Calculated properties

Calculations on InAlAsSb in Pmm2 (on the lattice of InGaAsSb) with PET-OMat-S (machine-learned potential) yield a bulk modulus of 48 GPa.

Calculations on fcc Cu with optB88-vdW yield a bulk modulus of 138 GPa. In experiments on Cu (Fm-3m), the bulk modulus is 138 GPa (293 K).

With LDA, we obtain for InN in F-43m a bulk modulus of 144 GPa. Measurements on InN (wurtzite, P63mc) find a bulk modulus of 144 GPa (X-ray diffraction).

Calculations on GeSi₄C₇ in P-6, No. 174 with PBE+D3(BJ) yield a bulk modulus of 104 GPa.